Simulation summary

SrIrP in P2_13, (100) slab | r2SCAN | work function: 3.3 eV
Co2Ir in Cm, single silicon impurity atom | r2SCAN | Si solution energy E_sol: -0.91 eV | solution energy of Si at the solubility limit: 0.79 eV | misfit volume of Si: 0.4 Å^3
Mg2Ge3O8 in C2/m | HSE06 | calculated E_gap: 5.4 eV
LiTlSe in P4/nmm | r2SCAN | formation energy from the elements: -0.9 eV per atom
TiAs2-type hafnium diantimonide | r2SCAN | formation energy from the elements: -0.5 eV per atom
AgAu4Sn in C2 | r2SCAN | average volume per atom: 18 Å^3/atom
Zr3AsTe3 in Cm | r2SCAN+rVV10 | bulk modulus B0: 71 GPa
LiPa3O8 in C2 | r2SCAN | shear modulus: 63 GPa | Young modulus: 166 GPa
MgInCrO4 in Imma | r2SCAN | net magnetization: 0.0 μB per atom
Ra3Er2O5Cl2 in I4/mmm | HSE06 (remark: 4f levels left out) | calculated smallest direct gap: 5.29 eV
Sr2NiGe3 in Fmmm, (110) slab, no spin | r2SCAN | work function: 3.4 eV
La3B2N4 in Immm | a learned potential, on slabs that it relaxed and DFT didn't | weighted surface energy ⟨γ⟩ from the Wulff construction (slabs optimised with an ML potential, not with DFT): 1.47 J/m^2 | Wulff area fraction of the main facet family from slabs relaxed with a machine-learning potential but not with DFT: 37 % | Wulff shape flatness (MLIP-relaxed slabs, no DFT relaxation): 1.09 | equilibrium morphology elongation (slabs optimised with an ML potential, not with DFT): 1.19 | sphericity of the equilibrium crystal shape from slabs relaxed with a machine-learning potential rather than DFT: 0.94